{"compound": "5-layer stack of WS2 in AbA BaB CbC BcB CbC stacking", "system": "stacking order: bottom → top, anions: uppercase", "method": "r2SCAN+rVV10", "remark": "not checked against measurements", "mean electrostatic potential at layer 2's atoms minus layer 1's (from the bottom) [mV]": 7.5, "electron transfer upward from layer 1 to layer 2 [×10¹² cm⁻²]": -0.05, "mean electrostatic potential at layer 3's atoms minus layer 2's (from the bottom) [mV]": 55.4, "electron transfer upward from layer 2 to layer 3 [×10¹² cm⁻²]": -1.69, "mean electrostatic potential at layer 4's atoms minus layer 3's (from the bottom) [mV]": -0.6, "electron transfer upward from layer 3 to layer 4 [×10¹² cm⁻²]": 0.04}